calcium tantalum oxide (Ca4Ta6O19) (space group I23) was studied in r2SCAN meta-GGA, where its Froehlich coupling parameter of the electron polaron equals 2.55, its electron polaron binding energy equals 187 meV, its polaron mass for electrons equals 1.1 m0, its hole–LO-phonon Fröhlich coupling α_h equals 4.33, its binding energy of the hole polaron equals 326 meV and its polaron-renormalized hole effective mass equals 5.5 m0. AgScSe2O8 (space group C2/m) was studied in r2SCAN meta-GGA, where its Froehlich coupling parameter of the electron polaron equals 2.78, its electron polaron binding energy equals 136 meV, its polaron mass for electrons equals 0.98 m0, its hole–LO-phonon Fröhlich coupling α_h equals 7.35 and its mean energy of the longitudinal polar phonons equals 47 meV.